According to r²SCAN+rVV10, the reaction Na-O + NH3 → Na-NH2 + H-O of one molecule with one Na-O bond in vitreous Na2Si2O5 (at one 2.27 Å bond picked for a low transition state, with the attacked Na bonded to 4 O, and the leaving O to 1 Si and 3 Na at angles of 88°, 120° and 139° to the bond, before the molecule comes) (remark: a learned potential made the glass) has a partial charge of the attacked sodium from Bader analysis of 0.89 e and a net atomic charge of the leaving O from Bader analysis of -1.63 e.